Calculated properties

Y2N3 (P-3m1) by OFR2 → formation energy -0.73 eV/atom
Ca3Cu2O5 (Immm) by DFT (LDA) (remark: doubtful: it includes the strain energy of another functional's geometry) → formation energy -2.40 eV/atom
GeSb2Te4 (I-4m2) by DFT-PBEsol → formation energy -0.01 eV/atom [measured: GeSb2Te4 (layered tetradymite-like, R-3m): formation enthalpy = -79.14 kJ/mol (298 K, silver-saturated, extrapolated from 455-505 K, EMF of galvanic cells)]
LiLa2RuO6 (C2/m) by DFT-PBEsol → formation energy -2.52 eV/atom
Ru4PtNi (P3m1) by DFT-HSE06 → formation energy 0.14 eV/atom
NaZnBiSb (I4/mmm) by DFT (LDA) (remark: doubtful: it relaxed to a cell whose proportions differ from the given one's by over 8%) → formation energy -0.08 eV/atom
SrCu (P63/mmc) by optPBE-vdW → formation energy -0.16 eV/atom
LaZrAgN (Cmcm) by SCAN (remark: doubtful: it includes the strain energy of another functional's geometry) → formation energy -1.09 eV/atom
Pb6CdSTe6 (R3m) by PET-OMAD-S (machine-learned potential) → formation energy -0.37 eV/atom
KBi2NbS6 (C2/m) by DFT-PBEsol → formation energy -0.67 eV/atom
BaAg2GeS4 (I222) by DFT (LDA) → formation energy -0.86 eV/atom
Ni2CuIn2 (P-3m1) by DFT-PBEsol → formation energy -0.08 eV/atom